Calculated properties

| formula | symmetry | system | functional | result |
|---|---|---|---|---|
| GaB3N2P2 | Imm2 | - | r²SCAN+D3(BJ) | electron effective mass m* 0.59 m_0 |
| TaIr2Cu | I4/mmm | - | r2SCAN meta-GGA | atomic volume 14 Å³/atom |
| trigonal MgHgZnSe₃ (magnesium mercury zinc selenide) | P3m1 | -3% equibiaxial strain in (112̄0) | HSE06 hybrid DFT | out-of-plane strain ε_⊥ for the (112̄0) orientation 2.885 % |
| orthorhombic intermetallic Ta₂NbPt₃Al₆ | Cmmm | - | r2SCAN meta-GGA | near-Fermi-level density of states (DOS, window half-width ≈ 0.4 eV) 0.424 states/eV per atom; frequency of the highest optical mode at Γ in the computed cell 345.4 cm^-1 |